Simulation summary

* CaNiIn4 (Cmcm), averaged over orientations, single crystal with fully diffuse surfaces: r2SCAN with spin–orbit coupling + a Boltzmann size-effect model (remark: not checked against measurements; its bulk resistivity comes from a calculation that missed its lab check) thin-film resistivity at 295 K (5 nm thick) 32.9 μΩ cm, thin-film resistivity at 295 K (10 nm thick) 24.6 μΩ cm, thin-film resistivity at 295 K (20 nm thick) 20.1 μΩ cm, thin-film resistivity at 295 K (50 nm thick) 17.4 μΩ cm
* AlNi$_{2}$Lu$_{2}$ (Immm), no grain boundaries, completely diffuse surface scattering, orientation average: PBEsol + a Boltzmann size-effect model (remark: not checked against measurements; its bulk resistivity comes from a calculation that missed its lab check) thin-film resistivity at 295 K (5 nm thick) 42.9 μΩ cm, thin-film resistivity at 295 K (10 nm thick) 34.5 μΩ cm, thin-film resistivity at 295 K (20 nm thick) 30.2 μΩ cm, thin-film resistivity at 295 K (50 nm thick) 27.8 μΩ cm
* Cu$_{2}$LaSi$_{2}$ (I4/mmm), no grain boundaries, completely diffuse surface scattering, orientation average: r2SCAN with spin–orbit coupling + a Boltzmann size-effect model (remark: not checked against measurements; its bulk resistivity comes from a calculation that missed its lab check) thin-film resistivity at 295 K (5 nm thick) 27.1 μΩ cm, thin-film resistivity at 295 K (10 nm thick) 20.2 μΩ cm, thin-film resistivity at 295 K (20 nm thick) 16.5 μΩ cm, thin-film resistivity at 295 K (50 nm thick) 14.2 μΩ cm
* WNi4 (I4/m), (111) top surface, current in that plane and perpendicular to [10-1], single crystal with fully diffuse surfaces: r2SCAN + a Boltzmann size-effect model (remark: not checked against measurements; its bulk resistivity comes from a calculation that missed its lab check) thin-film resistivity at 295 K (5 nm thick) 46.8 μΩ cm, thin-film resistivity at 295 K (10 nm thick) 38.3 μΩ cm, thin-film resistivity at 295 K (20 nm thick) 34.1 μΩ cm